Computed values

## TiTaNb2Mo (space group P21/m)
r2SCAN results
interband ε2 (0.5 eV): 156
interband ε2 (0.75 eV): 80
interband ε2 (1 eV): 52
interband ε2 (1.25 eV): 31
interband ε2 (1.5 eV): 21
interband ε2 (2 eV): 20

## LaNi<sub>2</sub>In<sub>3</sub> (space group P6/mmm)
r2SCAN results
interband ε2 (0.5 eV): 89
interband ε2 (0.75 eV): 57
interband ε2 (1 eV): 29
interband ε2 (1.25 eV): 25
interband ε2 (1.5 eV): 21
interband ε2 (2 eV): 15

## CuSn (space group Cmcm)
r2SCAN results
interband ε2 (3 eV): 12
interband ε2 (5 eV): 5.4

## Ca3Ag6Sn5 (space group Immm)
r2SCAN results
interband ε2 (0.5 eV): 41
interband ε2 (0.75 eV): 29
interband ε2 (1 eV): 21
interband ε2 (1.25 eV): 20
interband ε2 (1.5 eV): 19
interband ε2 (2 eV): 21

## Cu5Ag4 (space group I4/mmm)
r2SCAN results
interband ε2 (3 eV): 4.0
interband ε2 (5 eV): 4.7

## Sc<sub>2</sub>Rh<sub>6</sub>P (space group Fm-3m)
r2SCAN results
interband ε2 (3 eV): 18
interband ε2 (5 eV): 7.7

## CaAu<sub>4</sub>Ge<sub>2</sub> (space group C2/m)
r2SCAN results
interband ε2 (0.5 eV): 23
interband ε2 (0.75 eV): 30
interband ε2 (1 eV): 34
interband ε2 (1.25 eV): 33
interband ε2 (1.5 eV): 32
interband ε2 (2 eV): 25

## Ca<sub>2</sub>CuZn<sub>4</sub>Si<sub>3</sub> (space group P-4m2)
r2SCAN results
interband ε2 (3 eV): 19
interband ε2 (5 eV): 8.3

## L10 PdPt (space group P4/mmm)
r2SCAN results
interband ε2 (3 eV): 11
interband ε2 (5 eV): 4.2

## Sr<sub>4</sub>ScTi<sub>3</sub>O<sub>12</sub> (space group Im-3m)
r2SCAN results
interband ε2 (0.5 eV): 1.6
interband ε2 (0.75 eV): 0.43
interband ε2 (1 eV): 0.18
interband ε2 (1.25 eV): 0.07
interband ε2 (1.5 eV): 0.05
interband ε2 (2 eV): 0.01

## HfZr<sub>5</sub>C<sub>4</sub> (space group C2/m)
r2SCAN results
interband ε2 (0.5 eV): 46
interband ε2 (0.75 eV): 35
interband ε2 (1 eV): 28
interband ε2 (1.25 eV): 26
interband ε2 (1.5 eV): 22
interband ε2 (2 eV): 12

## Ni3Ir (space group Pm-3m)
r2SCAN results
interband ε2 (3 eV): 13
interband ε2 (5 eV): 4.7